First-principles data

| formula | symmetry | case | functional | remark | result |
|---|---|---|---|---|---|
| amorphous 2:1:3 indium-gallium-zinc oxide | - | O atom (bonded to 1 In, 1 Ga and 1 Zn; 3.48 Å from the defect) at interstitial H (charge -1; as a hydroxyl; nearest metals Zn at 2.4 Å, Zn at 2.5 Å, Ga at 2.5 Å, In at 2.8 Å and Ga at 3.0 Å) | DFT (r2SCAN) | not checked against measurements; a learned potential made the glass; metals trap two of the electrons, and in HSE06 such forms are almost never as stable as charge +1; includes a lasting rearrangement of the glass; without the cell's charged background, about 0.2 eV higher per unit of positive charge; with the core hole its sign may differ | O 1s BE shift (initial state only) vs. mean O BE of the defect-free film -0.02 eV; initial-state ΔBE(O 1s) vs. the same atom without the defect -0.22 eV |
| orthorhombic HfO2 | No. 29 | strontium–tantalum complex (Sr_{Hf}–Ta_{Hf}), charge 0, spin 1/2, about C1 symmetry, nucleus: O with 1 O at 2.08 Å, 2 Hf at 2.08 Å and 1 Sr at 2.32 Å, with the most spin | PBEsol on HSE06 geometries | this charge is never the stable one; the electron may be partly the host's own | ¹⁷O Fermi contact term -35.3 MHz; ¹⁷O anisotropic HFCC A_aniso (A∥ = A_iso + 2A_aniso) -78.5 MHz; CQ(¹⁷O) -7.55 MHz; Voronoi spin population of the atom 0.497 electrons |